DFT results

Q: What does TASK give for substitutional Zn on an Hf site near the amorphous HfO2/amorphous InGa3Zn2O8 interface (1.0 Å into the amorphous HfO2 from interface 1, at a site bonded to 5 O) (remark: one site in one model; a metastable level in HSE06; the glass itself may hold the carrier; not converged with the cell's size; the same calculation in HSE06 missed its lab check)?
A: The thermodynamic transition level ε(-1/-2) relative to the valence band maximum of amorphous InGa3Zn2O8 is 0.54 eV.